Computed values

According to DD-r2SCANH, MgSe2 in Pnnm has a computed direct gap Eg,dir of 2.407 eV.
At the HSE06+D3 level, S in Cmme shows a computed direct gap Eg,dir of 2.006 eV.
According to r2SCAN50, Hg2Zn3S2Se3 in R3m has a computed direct gap Eg,dir of 3.315 eV.
At the hybrid DFT (HSE06) level, CGa3GeN3 in Pm (at 4.5 GPa) shows a computed direct gap Eg,dir of 3.404 eV.
At the DD-PBE0 level, CdMgSe4Zn2 in Pmm2 shows a computed direct gap Eg,dir of 2.411 eV.
At the LAK level, RbRhTe2 in R-3m shows a computed direct gap Eg,dir of 0.979 eV.
According to PBEsol+D3, KRbSSe in P3m1 (on the lattice of CsKSeS) has a computed direct gap Eg,dir of 0.960 eV.
According to SOGGA11-X, AsBa2P7 in P1 has a computed direct gap Eg,dir of 3.135 eV.